DFT results

Q: What does r2SCAN give for Mn on In's site in zinc-blende InP (space group F-43m) (charge -1, 5 unpaired electrons)?
A: The displacement of Mn from the lattice site is 0.00 Å.

Q: What does r2SCAN+rVV10//rev-vdW-DF2 give for the sublimation 1/2 Ga2(C6H12NO)2(Me)4(s) → GaC8H18NO(g) (C6H12NO has SMILES CC([O-])=NC(C)(C)C) (molecular crystal, space group P-1, hypothetical packing copied from the Al analogue) (remark: the same calculation in rev-vdW-DF2 missed its lab check on differences between like compounds; a free molecule has an imaginary mode)?
A: The static sublimation energy (no vibrations) is 87.5 kJ/mol and the sublimation enthalpy at 298 K is 82.2 kJ/mol.

Task: estimate the HSE06 on r2SCAN+rVV10 geometries result for Ce-substituted Pca2₁ ZrO₂, 6.25% of cation sites ((001) film with ε_xx = ε_yy = +1% in the film plane, one Zr₃₀Ce₂O₆₄ SQS supercell, homogeneous reversal via space group Pbcm, O atoms traversing the cation planes) (remark: not checked against measurements).
Answer: switching barrier 172.9 meV per formula unit

Q: What does PBEsol on r2SCAN geometries give for the γ-line for a rigid shift of 1/2[11̄1] on the (110) plane of tetragonal MoSi₂ (space group #139) (interplanar spacing at the slip plane 2.33 Å, 3% tensile strain normal to the slip plane, work against the constant normal stress included) (remark: not checked against measurements)?
A: The unstable stacking fault energy (relaxed only along the normal) is 2086 mJ/m².

Task: estimate the B2GP-PLYP-D3(BJ)//ωB97X-D3(BJ) result for the removal of one fluorine atom from an isolated GeF₂(OH)₂ molecule to leave GeF(OH)₂ (remark: not checked against measurements).
Answer: bond dissociation energy at 0 K 5.41 eV

Q: What does PBEsol give for polar o-HfO₂ co-doped with cation-site Y (3.12%) and anion-site F (1.56%) (all stresses relaxed to zero, one SQS model Hf₃₁YO₆₃F, homogeneous (not domain-wall) switching with polar and spacer layers swapped) (remark: not checked against measurements; another path to the same state is lower)?
A: The switching barrier is 93.6 meV per formula unit.

Q: What does r2SCAN on HSE06 geometries give for interstitial Mo in monoclinic HfO2 (space group P21/c) (charge -1, spin 1/2, about C1 symmetry, nucleus: Hf with 7 O at 2.04 to 2.25 Å, 5.28 Å from the atom with the most spin) (remark: hardly checked against measurements for such a metal; the isotropic part lacks core polarization)?
A: The isotropic ¹⁷⁷Hf hyperfine coupling a is 5.67 MHz and the axial ¹⁷⁷Hf hyperfine coupling b (A∥ = a + 2b) is 0.63 MHz.

Task: estimate the LAK on r2SCAN geometries result for an O atom (bonded to 2 In and 2 Zn; to 3 In and 1 Zn without the defect; 2.99 Å from the defect) at an O vacancy holding one H (charge +1; as H on metal; the missing O was bonded to 4 Zn; nearest metals Zn at 2.1 Å, Zn at 2.3 Å, Zn at 2.4 Å, Zn at 2.6 Å and Zn at 3.3 Å) in amorphous mixed oxide of indium, gallium and zinc in the atomic proportions 1:1:4 (remark: such values missed their lab check; a learned potential made the glass; includes a lasting rearrangement of the glass).
Answer: quadrupole coupling C_Q of ¹⁷O -1.93 MHz

Q: What does r2SCAN give for an In atom (bonded to 5 O; 3.92 Å from the defect) at an O vacancy (charge 0; the missing O was bonded to 1 In, 2 Ga and 1 Zn; nearest metals Ga at 1.5 Å, In at 1.9 Å, Zn at 2.0 Å, Ga at 2.4 Å and In at 3.2 Å) in amorphous mixed oxide of indium, gallium and zinc in the atomic proportions 2:1:3 (remark: not checked against measurements; a learned potential made the glass; with the core hole its sign may differ)?
A: The initial-state In 1s binding-energy shift (relative to its element's mean in the defect-free film) is 0.34 eV and the initial-state In 1s binding-energy shift (relative to the same atom without the defect) is 0.04 eV.

Task: estimate the CCSD(T)//ωB97X-D3(BJ) result for the gas-phase ion-pair formation e⁻ + MgCl → Mg⁺ + Cl⁻ + e⁻ (remark: not checked against measurements).
Answer: thermochemical threshold energy at 0 K 7.30 eV

Task: estimate the transition-state theory on rev-vdW-DF2//r2SCAN+rVV10 result for the reaction O-[C3H9Si]* + AlMe2(OiPr) → O-AlMe(OiPr)* + [C3H9Si]Me (AlMe2(OiPr) = isopropoxodimethylaluminium) at a full inhibitor layer of (dimethylamino)trimethylsilane (bound by SiMe3(NMe2) + H* → SiC3H9* + C2H7N; 2.8 per nm²), less one molecule per cell, on non-crystalline SiO₂ with 4.1 surface OH groups per square nanometer (1.45 nm² surface unit cell, gas-phase pressure of 10 Pa) (remark: not checked against measurements; one patch of a glass that a learned potential made; the slab has a lower form; with estimated vibrations).
Answer: log10 of the rate constant of the reaction from the adsorbed state in s⁻¹ (250 °C) -3.6

Task: estimate the r2SCAN result for the coincidence interface of Al3Sc(111) with Ti-terminated TiN(111) (periodic interface cell with 1:4 surface cells, 0° between the lattices, TiN strain -3.4% × -3.4%) (remark: this method missed its lab check; an idealized interface; the partner is strained, as a thick film wouldn't be).
Answer: work of adhesion 3.97 J/m²

Task: estimate the ωB97X-D3(BJ) result for gaseous Mo(PF3)2 (name: bis(trifluorophosphine)molybdenum) (remark: a ground state's spin is unsure).
Answer: Mo-P distance (center to ligand) 2.206 Å and P-Mo-P angle 82 degrees

Task: estimate the LAK on r2SCAN geometries result for 4H-SiC (P63mc) doped with nitrogen to 3.0×10²¹ cm⁻³ (6.25% of the carbon sites) (dopants: neutral and periodic, site: quasi-cubic, neighbors: 4 Si, lattice: undoped r2SCAN, site symmetry: 3m, SOC: off) (remark: not checked against measurements; another form is close in energy, and other methods may prefer it).
Answer: shift of the valence band edge on doping (aligned at the host's cores) -0.084 eV, spectral weight kept by the valence band edge 93 % and share of the valence band edge on N 1.0 %

Q: What does transition-state theory on rev-vdW-DF2//r2SCAN+rVV10 give for the reaction O-SnMe3* + H2O → O-SnMe2(OH)* + CH4 (co-reactant's ligand exchange; following O-H* + SnMe4 → O-SnMe3* + CH4; the grafted Sn is bonded to one O of the surface) on amorphous InGaZnO4 with 6.9 OH per nm² (1.16 nm² cell) (remark: r2SCAN+rVV10 missed its lab check on barriers; a lower path may exist; one patch of a glass that a learned potential made)?
A: The log10 of the rate of crossing the barrier in s⁻¹ (from the gas at 1 Torr, per free site, 100 °C) is -7.4, the log10 of the rate of crossing the barrier in s⁻¹ (from the gas at 1 Torr, per free site, 200 °C) is -5.5, the log10 of the rate of crossing the barrier in s⁻¹ (from the gas at 1 Torr, per free site, 300 °C) is -4.2, the log10 of the rate of crossing the barrier in s⁻¹ (from the gas at 1 Torr, per free site, 400 °C) is -3.3, the log10 of the rate constant of crossing the barrier in s⁻¹ (from the adsorbed state, 100 °C) is -4.6 and the log10 of the rate constant of crossing the barrier in s⁻¹ (from the adsorbed state, 200 °C) is -1.0.

Task: estimate the r2SCAN-D4//ωB97X-D3(BJ) result for gaseous Mo(NtBu)Cl2 (name: (tert-butylimido)dichloromolybdenum) (remark: the singlet is spin-contaminated, so the true gap is probably about twice this).
Answer: electronic energy of the singlet relative to the triplet 0.19 eV

Q: What does rev-vdW-DF2 give for a layer of adsorbed CH₃ on Si-terminated HfSi(210) (lattice parameters b < c < a) (1.07 nm² surface supercell)?
A: The work function (5.6 per nm²) is 4.12 eV, the mean Bader charge per adsorbate (5.6 per nm²) is -0.61 e, the work function (7.5 per nm²) is 3.50 eV, the mean Bader charge per adsorbate (7.5 per nm²) is -0.62 e, the work function (9.4 per nm²) is 4.40 eV and the mean Bader charge per adsorbate (9.4 per nm²) is -0.56 e.

Task: estimate the r2SCAN result for an In atom (bonded to 5 O; 3.75 Å from the defect) at interstitial H (charge -1; as H on metal; nearest metals Zn at 1.6 Å, Ga at 1.8 Å, In at 3.0 Å, In at 3.2 Å and Zn at 3.3 Å) in amorphous mixed oxide of indium, gallium and zinc in the atomic proportions 2:1:1 (remark: such values missed their lab check, which had only other elements; a learned potential made the glass; usually not the lowest form at this charge).
Answer: quadrupole coupling C_Q of ¹¹⁵In -215 MHz and field-gradient asymmetry η 0.75

Q: What does LDA on r2SCAN geometries give for the coherent twin boundary on (111) in Si (space group Fd-3m) (with 10×10²⁰ free electrons per cm³) (remark: not checked against measurements)?
A: The fault energy is 20.5 mJ/m².

Q: What does r2SCAN+rVV10//rev-vdW-DF2 give for the decomposition of chemisorbed or physisorbed AlH(CH₃)₂Cl to surface-bound AlH(CH₃)₂ and Cl on Al/Co-terminated CoAl(110) (remark: this method puts whole depositions too far uphill; the slab's lower magnetic state isn't used)?
A: The reaction energy (each species adsorbed separately) is -0.56 eV.

Task: estimate the ωB97M-V//ωB97X-D3(BJ) result for the gas-phase dissociative electron attachment e⁻ + AuMe(CNMe) → Au(CNMe)⁻ (as loosely held pieces) + CH3 (CNMe: methyl isocyanide) (remark: not checked against measurements).
Answer: thermochemical threshold energy at 0 K 1.91 eV

Task: estimate the a collision-limit estimate on ωB97M(2)//PBE0-D3(BJ) result for the gas-phase reaction Ge(OtBu)4 → Ge(OtBu)3 + OtBu (remark: not checked against measurements).
Answer: log10 of an upper bound on the high-pressure rate constant in s⁻¹ (200 °C) -22.9, log10 of an upper bound on the high-pressure rate constant in s⁻¹ (300 °C) -15.1 and log10 of an upper bound on the high-pressure rate constant in s⁻¹ (400 °C) -9.7

Q: What does PBEsol on HSE06 geometries give for a complex of O-site N and an O vacancy (N_O–V_O) in zincite (ZnO) (charge 0, spin 1/2, about Cs symmetry, nucleus: O with 4 Zn at 1.94 to 1.99 Å, 1.94 Å from the atom with the most spin, mean of 2 alike, the higher in isotropic coupling's size of 2 such) (remark: this charge is never the stable one)?
A: The isotropic ¹⁷O hyperfine coupling a is -16.2 MHz, the axial ¹⁷O hyperfine coupling b (A∥ = a + 2b) is -3.65 MHz, the quadrupole coupling eQVzz/h of ¹⁷O is -0.91 MHz and the net spin on the atom (in its Voronoi cell) is 0.026 electrons.

Task: estimate the r2SCAN+rVV10 result for La–Ti co-doped polar o-phase Hf₀.₅Zr₀.₅O₂ (Pca2_1) with La on 12.5% and Ti on 6.25% of cation sites, compensated by vacancies on 3.12% of O sites (no applied stress, one quasirandom Hf₁₃Zr₁₃La₄Ti₂O₆₂ supercell, lowest-energy route found for polarity inversion of 32 f.u., path unconstrained).
Answer: volume per cation site (at the transition state) 34.56 Å³ and calculated band gap (at the transition state) 3.24 eV